First-principles data

Q: What does PET-OMat-S (machine-learned potential) give for SrMgPH in P-6m2?
A: The bulk modulus is 49 GPa.

Q: What does PET-OMat-S (machine-learned potential) give for BAl2PSb2 in Imm2?
A: The bulk modulus is 67 GPa.

Task: estimate the MACE-MPA-0 (machine-learned potential) result for trigonal Zr3Ti3CN2 in #157 (1 + 1 superlattice).
Answer: bulk modulus 140 GPa

Task: estimate the PET-MAD-S 1.6+D3(BJ) (machine-learned potential) result for tetragonal Sr4CuAuBi2 in #129 (2 + 2 superlattice).
Answer: bulk modulus 34 GPa

Task: estimate the PET-OMat-S (machine-learned potential) result for HfCoB3 in Cmcm.
Answer: bulk modulus 255 GPa

Task: estimate the GGA-PBEsol result for trigonal NaAgCdSe2 in #156.
Answer: bulk modulus 34 GPa

Task: estimate the MACE-MPA-0 (machine-learned potential) result for monoclinic ordered Na2Si0.5Ge0.5O3 in #8 (1 + 1 superlattice).
Answer: bulk modulus 58 GPa

Task: estimate the PET-MAD-S 1.6 (machine-learned potential) result for orthorhombic LaCuAuGaGe in #44 (1 + 1 superlattice).
Answer: bulk modulus 90 GPa